Computed values

Task: estimate the HSE result for the (Li(Al) + Sc(Al)) complex in aluminium nitride (AlN) (charge -1, spin 1/2, about Cs symmetry, nucleus: Sc with 5 N at 2.03 to 2.78 Å, part of the defect, 2.05 Å from the atom with the most spin) (remark: transition-metal guests' couplings missed their lab check).
Answer: ⁴⁵Sc HFC principal component Aii (smallest by absolute value) -9.98 MHz, principal ⁴⁵Sc hyperfine coupling constant (second largest in magnitude) -23.6 MHz, ⁴⁵Sc A-tensor principal component of largest magnitude -23.7 MHz and core-polarization contribution to the ⁴⁵Sc isotropic hyperfine coupling constant 0.01 MHz